Simulation summary

- clean (2 × 1) Si(001) surface, band of the skeletal bend at C bonded to four Si (mixed with the motion of the slab's own bonds; symmetric Si-C stretch of C bonded to four Si; one mode per cell) at the reacting site after the step SiH2Cl2(g) → SiHCl2* + H* (at the two atoms of one dimer (bare Si and bare C)), slab model with a cell area of 2.4 nm²: GGA-PBEsol (remark: not checked against measurements; the product may have lower forms; rough, from few k-points) IR intensity per cell summed over both in-plane directions 460 km/mol
- dissociative electron capture by SnH(OH)₂ in the gas phase giving SnH(OH) + OH⁻: r2SCAN-D4//ωB97X-D3(BJ) (remark: not checked against measurements) 0 K thermochemical threshold energy 0.87 eV
- amorphous Ga-Zn-O with Ga:Zn = 1:1, O atom (bonded to 1 Ga and 2 Zn; 2.71 Å from the defect) at an O vacancy (charge +2; the missing O was bonded to 2 Ga and 1 Zn; nearest metals Ga at 1.9 Å, Ga at 2.0 Å, Zn at 2.2 Å, Zn at 3.1 Å and Ga at 3.2 Å): r2SCAN meta-GGA (remark: not checked against measurements; a learned potential made the glass; without the cell's charged background, about 0.2 eV higher per unit of positive charge; with the core hole its sign may differ) initial-state ΔBE(O 1s) vs. the O mean in the defect-free film 0.00 eV, change in the atom's initial-state O 1s binding energy on introducing the defect 0.41 eV
- hydroxylated α-Al₂O₃(0001) with 15.3 bridging OH/nm², reaction O-H* + Ir(acac)3 → O-Ir(acac)2* + Hacac (first ligand exchange), 1.37 nm² simulation cell: rev-vdW-DF2//r2SCAN+rVV10 (remark: r2SCAN+rVV10 missed its lab check on barriers; a higher saddle may lie on the way; crowded by its periodic images) transition-state energy relative to the adsorbed state 1.26 eV, energy barrier of the reverse surface reaction, from adsorbed products 0.02 eV
- gas-phase dissociative ionization e⁻ + Ti(OMe) → Ti + OCH3⁺ (rearranged) + 2 e⁻: B2GP-PLYP-D3(BJ)//ωB97X-D3(BJ) (remark: not checked against measurements; a ground state's spin is unsure) 0 K thermochemical threshold energy 11.02 eV
- gaseous B(NH2)2⁻, singlet, anion of: diamidoboron: ωB97X-D3(BJ) zero point energy (ZPE) 1.432 eV, lowest vibrational frequency in the harmonic approximation 99 cm⁻¹, highest harmonic frequency 3745 cm⁻¹
- gas-phase reaction Mn(iPr-fmd)2 → Mn(iPr-fmd) + iPr-fmd, iPr-fmd: N,N'-diisopropylformamidinato: PBE0-D3(BJ) length of the Mn-N bond to the dissociating ligand before dissociation 2.112 Å, summed Wiberg-Mayer bond order to the departing ligand 0.62, atoms-in-molecules (AIM) charge on the leaving ligand in the reactant -0.71 e, electronic dissociation energy with fragments kept at their geometries in the reactant 403 kJ mol⁻¹
- InAs (F-43m) with Cd on 3.12% of the In sites (5.6×10²⁰ cm⁻³), periodic array of neutral dopants, at the undoped r2SCAN+rVV10 lattice, no spin-orbit coupling: LAK on r2SCAN geometries (remark: not checked against measurements) carrier group velocity at the Fermi surface divided by that of the pristine host band, corrected for the array's zone folding 0.99, spectral weight of the unfolded band at the Fermi surface 94 %, Cd band character at E_F 2.6 %, pre-doping band weight on the replaced atom at E_F 0.8 %
- In-substituted 3C-SiC (F-43m, 0.926% of the C sublattice, dopant concentration 4.5×10²⁰ cm⁻³), periodically doped with neutral impurities, r2SCAN cell parameters from before doping, excluding SOC: TASK on r2SCAN geometries (remark: not checked against measurements) calculated band gap E_g of the undoped host 1.990 eV
- clean Ru(0001), reaction [CH3O3S]* + HfCl4 → Cl* + [CH3O3S]HfCl3* at a full inhibitor layer of methanesulfonic acid (bound by MeSO3H → CH3SO3* + ½ H2; 5.7 per nm²), less one molecule per cell,, cell footprint 1.57 nm², gas pressure set to 10 Pa: transition-state theory on r2SCAN+rVV10 (remark: not checked against measurements; from a constrained structure, not a true saddle; the product can fall back, so it assumes a further step that takes 1 s; the top may be a constrained point on the way into the layer; with estimated vibrations) log10(r_net / s⁻¹) per site at 150 °C, competing reactions neglected 1.1, log10(r_net / s⁻¹) per site at 250 °C, competing reactions neglected 2.8, log10(r_net / s⁻¹) per site at 350 °C, competing reactions neglected 1.9
- the gas-phase ion-pair formation e⁻ + Cu(OH)(Me-amd) → Cu(OH)⁻ + Me-amd⁺ (rearranged) + e⁻, Me-amd: N,N'-dimethylacetamidinato: PBE0-D3(BJ)//ωB97X-D3(BJ) (remark: not checked against measurements) 0 K thermochemical threshold energy 9.96 eV
- the third transition state in the aqueous cleavage of the Si-O bond of Si(NH2)(OH)2-OSiH3 (a cluster model of silicon oxynitride) by H3PO4, 3 further explicit waters, etchant at 1 mol/L, associative path; at this point: Si-O breaks: B3LYP-D4/C-PCM interatomic distance r(Si-O) for the bond to the departing group 2.366 Å, magnitude of the unstable-mode frequency 97 cm⁻¹